DFT results

Within PBEsol, MoRu2Si [P4/mmm] (remark: without LO-TO splitting) is found to have a top optical phonon of 356 cm⁻¹.
Hf2ZrAlC4 [Pmmm] was studied in PBEsol (remark: without LO-TO splitting), where its top optical phonon equals 684 cm⁻¹.
Ba2O [P4/nmm] was studied in optPBE-vdW (remark: without LO-TO splitting), where its top optical phonon equals 317 cm⁻¹.
Ga3AlPAs3 [R3m] (at 6 GPa) was studied in GFN1-xTB (tight binding) (remark: without LO-TO splitting), where its top optical phonon equals 386 cm⁻¹.
Within SevenNet-0 (machine-learned potential), ScCo4Au [F-43m] (remark: without LO-TO splitting) is found to have a top optical phonon of 312 cm⁻¹.
Mg2Hg2SeTe3 [P3m1] was studied in MACE-MPA-0 (machine-learned potential) (remark: without LO-TO splitting), where its top optical phonon equals 246 cm⁻¹.
FrAgCu2Se2 [C2/m] (-1% biaxial strain in the (010) plane) was studied in r2SCAN+D3(BJ) (remark: without LO-TO splitting), where its top optical phonon equals 331 cm⁻¹.
Within PBEsol, NaCuC2 [P4/mmm] (+1% biaxial strain in the (110) plane) (remark: without LO-TO splitting) is found to have a top optical phonon of 1935 cm⁻¹.